When WMoSe3Te (space group P3m1) (-1.5% uniaxial strain along [11-20]) is calculated with rev-vdW-DF2, the average lateral strain is 0.280 %. When CdZn2Te3 (space group P3m1) (+2% uniaxial strain along [1-100]) is calculated with GGA-PBE, the average lateral strain is -0.553 %. We ran GGA-PBEsol on InGaNAs (space group P3m1) (+2.4% strain applied along the [1-100] axis) and found that its average lateral strain is -0.733 %. We ran GGA-PBEsol on La<sub>3</sub>FeAl<sub>2</sub>O<sub>9</sub> (space group P4/mmm) (-1% strain applied along the [001] axis) and found that its average lateral strain is 0.261 %. We ran GGA-PBEsol on GeSi<sub>14</sub>C (space group P3m1) (+1.6% strain applied along the [11-20] axis) and found that its average lateral strain is -0.377 %. We ran GGA-PBEsol on PdAuSn<sub>2</sub> (space group P-3m1) (+1% strain applied along the [0001] axis) and found that its average lateral strain is -0.354 %. When HfSn3S8 (space group R-3m) (-1% uniaxial strain along [1-100]) is calculated with GGA-PBE, the average lateral strain is 0.234 %. When In2Ga4As5Sb (space group P3m1) (-1% uniaxial strain along [11-20]) is calculated with r²SCAN, the average lateral strain is 0.236 %.